a-HfO2 with F coverage of 6.7 nm⁻², C atom (bonded to 2 H, C and Zn, and to Hf of the surface) of intact adsorbed ZnEt2, coverage 0.84 per nm² | HSE06 ΔSCF on r2SCAN+rVV10 geometries (remark: its lab check passed, but had no case like this; one small patch, and a learned potential made the glass; the surface is metastable, as it has a lower form; a bond of the surface opens) | C 1s binding energy (referenced to the vacuum level of the adsorbate-free surface, calibrated to one measured line) 289.56 eV
hydroxylated α-Al2O3(1-102), with 4.1 terminal OH and 4.1 bridging OH per nm², C atom (in C2H5S; bonded to 3 H and C) of reacted EtSH (split into C2H5S (on Al) and H (on O)), coverage 0.82 per nm² | HSE06 ΔSCF on r2SCAN+rVV10 geometries (remark: its lab check passed, but had no case like this; other products may be lower) | C 1s binding energy (referenced to the vacuum level of the adsorbate-free surface, calibrated to one measured line) 289.81 eV
α-cristobalite SiO2 (101) with silanol number αOH = 4.9 nm⁻² (single silanols), C atom (in a molecule with no bond to the surface; bonded to 2 H and 2 C) of intact adsorbed Si(nPr)(OMe)3, coverage 0.61 per nm² | PBEsol ΔSCF on r2SCAN+rVV10 geometries (remark: its lab check passed, but had no case like this) | C 1s binding energy (referenced to the vacuum level of the adsorbate-free surface, calibrated to one measured line) 291.23 eV
OH/H-terminated Si(100)-(2×1) (one of each per dimer, all OH on the same side of the dimer row), C atom (in a molecule with no bond to the surface; bonded to H, C and N; C-C 1.37 Å, C-N 1.38 Å) of intact adsorbed imidazole, coverage 0.85 per nm² | HSE06 ΔSCF on r2SCAN+rVV10 geometries (remark: the surface is metastable, as it has a lower form) | C 1s binding energy (referenced to the vacuum level of the adsorbate-free surface, calibrated to one measured line) 290.73 eV
bare NiSi(010), in the setting Pnma, whose b is the shortest axis, C atom (in C4H9S; bonded to 2 H and 2 C; one of 2 alike) of reacted BuSH (split into C4H9S (on Si) and H (on Si)), coverage 0.89 per nm² | r2SCAN ΔSCF on r2SCAN+rVV10 geometries (remark: its lab check passed, but had no case like this; the thin slab distorts; the surface is metastable, as it has a lower form; other products may be lower; the hole is probably overscreened in this small cell) | C 1s core-level binding energy (CLBE, Fermi-level reference, aligned to one measured peak) 284.99 eV
Si3N4(0001) (β phase, NH2: 6.0 nm⁻², NH: 6.0 nm⁻²), C atom (in C5H5Ni; bonded to H, 2 C and Ni; one of 2 alike) of the adsorbed product of the step N-H* + NiCp2 → N-Ni(C5H5)* + CpH, coverage 0.67 per nm² | PBEsol ΔSCF on r2SCAN+rVV10 geometries (remark: its lab check passed, but had no case like this; the product may have lower forms) | C 1s binding energy (referenced to the vacuum level of the adsorbate-free surface, calibrated to one measured line) 287.56 eV
clean Mo(110), C atom (bonded to H and 2 C, and to 2 Mo of the surface) of intact adsorbed 2,2,6,6-tetramethyl-3,5-heptanedione (enol), coverage 0.65 per nm² | r2SCAN ΔSCF on r2SCAN+rVV10 geometries (remark: its lab check passed, but had no case like this) | C 1s core-level binding energy (CLBE, Fermi-level reference, aligned to one measured peak) 284.26 eV
bare W(110), C atom (bonded to 3 H and C; C-C 1.52 Å) of intact adsorbed AlEt3, coverage 0.88 per nm² | r2SCAN ΔSCF on r2SCAN+rVV10 geometries (remark: its lab check passed, but had no case like this; at best metastable, as a reacted form is lower) | C 1s core-level binding energy (CLBE, Fermi-level reference, aligned to one measured peak) 284.64 eV
fluorinated anatase TiO2(101) surface holding 5.2 bridging and 5.2 terminal F per nm², C atom (bonded to H and 2 O) of intact adsorbed HCOOH, coverage 0.86 per nm² | PBEsol ΔSCF on r2SCAN+rVV10 geometries (remark: its lab check passed, but had no case like this; less sure, as electrons probably drifted into a level that the hole pulls down) | C 1s binding energy (referenced to the vacuum level of the adsorbate-free surface, calibrated to one measured line) 295.73 eV
clean Pd(111), C atom (bonded to 3 H and Si; one of 3 alike) of intact adsorbed SiMe3(NMe2), coverage 0.95 per nm² | r2SCAN ΔSCF on r2SCAN+rVV10 geometries (remark: its lab check passed, but had no case like this) | C 1s core-level binding energy (CLBE, Fermi-level reference, aligned to one measured peak) 283.69 eV
hydroxylated monoclinic ZrO2(001), with 7.5 bridging OH per nm², C atom (in C6H16HfN2; bonded to 3 H and N; one of 2 alike) of the adsorbed product of the step O-H* + O-Hf(NEtMe)3* → (O)2Hf(NEtMe)2* + HNEtMe (earlier: Hf(NEtMe)4 binds at O-H and loses NEtMe as HNEtMe), coverage 0.93 per nm² | PBEsol ΔSCF on r2SCAN+rVV10 geometries (remark: its lab check passed, but had no case like this; the product may have lower forms) | C 1s binding energy (referenced to the vacuum level of the adsorbate-free surface, calibrated to one measured line) 290.63 eV
clean Ir(111), C atom (bonded to 3 H and C) of intact adsorbed HNEtMe, coverage 0.98 per nm² | PBEsol ΔSCF on r2SCAN+rVV10 geometries (remark: its lab check passed, but had no case like this) | C 1s core-level binding energy (CLBE, Fermi-level reference, aligned to one measured peak) 284.38 eV
amorphous Ta2O5 surface at a coverage of 4.7 OH per nm², C atom (bonded to 3 H and C) of intact adsorbed EtOH, coverage 0.79 per nm² | PBEsol ΔSCF on r2SCAN+rVV10 geometries (remark: its lab check passed, but had no case like this; one small patch, and a learned potential made the glass; the surface is metastable, as it has a lower form) | C 1s binding energy (referenced to the vacuum level of the adsorbate-free surface, calibrated to one measured line) 289.90 eV
clean Cu(111), C atom (in CO; bonded to O, and to 3 Cu of the surface; one of 2 alike) of the adsorbed product of the step Co(C5H5)(CO)* → Co(C5H5)* + CO* (earlier: CoCp(CO)2 dissociates at its bond to CO), coverage 1.14 per nm² | r2SCAN ΔSCF on r2SCAN+rVV10 geometries (remark: its lab check passed, but had no case like this; may be in another magnetic state; the product may have lower forms) | C 1s core-level binding energy (CLBE, Fermi-level reference, aligned to one measured peak) 285.62 eV
clean cubic TaN(100) in a distorted geometry, C atom (bonded to 2 F and C, and to Ta of the surface; C-F 1.38 to 1.42 Å, C-C 1.53 Å, C-surface Ta 2.27 Å) of intact adsorbed hexafluorobutadiene, coverage 0.65 per nm² | PBEsol ΔSCF on r2SCAN+rVV10 geometries (remark: its lab check passed, but had no case like this; the thin slab distorts; the surface is metastable, as it has a lower form; the slab is probably too thin, so it may be 0.4 eV off; at best metastable, as a reacted form is lower) | C 1s core-level binding energy (CLBE, Fermi-level reference, aligned to one measured peak) 288.16 eV
beta-Ga2O3 (010) (clean surface), C atom (in C4H10AlO; bonded to 3 H and C; 2.6 Å above the adsorbate-free surface's top heavy atom) of reacted AlMe2(OiPr) (split into C4H10AlO (on Ga and O) and CH3 (on Ga)), coverage 0.73 per nm² | HSE06 ΔSCF on r2SCAN+rVV10 geometries (remark: its lab check passed, but had no case like this; the surface is metastable, as it has a lower form; other products may be lower) | C 1s binding energy (referenced to the vacuum level of the adsorbate-free surface, calibrated to one measured line) 290.33 eV
Ru(0001) with one fcc-bound H atom per top-layer Ru atom, C atom (in a molecule with no bond to the surface; bonded to 3 H and N; one of 6 alike) of intact adsorbed HfCp(NMe2)3, coverage 0.99 per nm² | RPBE ΔSCF on r2SCAN+rVV10 geometries (remark: its lab check passed, but had no case like this; at best metastable, as a reacted form is lower) | C 1s core-level binding energy (CLBE, Fermi-level reference, aligned to one measured peak) 284.87 eV